Formula	Space group	Functional	Formation energy from the elements [eV/atom]
Ba6N3Se	P21/m	r²SCAN+rVV10	-0.99